tetragonal LiBTe2(101) (space group I-42d) was studied in r2SCAN meta-GGA, where its surface energy equals 0.32 J m⁻².
rhombohedral Y2Mg2Zn15(01-12) (space group R-3m) was studied in r2SCAN meta-GGA, where its surface energy equals 1.17 J m⁻².